PBEsol ΔSCF on HSE06 geometries run on bilayer of a-ZrO2 on top of a-Al2O3, Zr atom (bonded to 6 O at 2.07 to 2.61 Å; 2.2 Å from the defect's centre; 1.6 Å into the amorphous ZrO2 from the interface) at an O vacancy (charge +1; spin moment 1 μB; 1.8 Å into the amorphous ZrO2 from the interface) in a stack (remark: atoms' shifts narrowly missed their lab check; one small model of the interface) finished: initial-state (IS) core-level shift ΔEIS of Zr 3d, with the mean binding energy inside the defect-free amorphous ZrO2 taken as zero = -0.02 eV, final-state term in ΔEB(Zr 3d), taking the interior mean of the defect-free amorphous ZrO2 as zero = -0.57 eV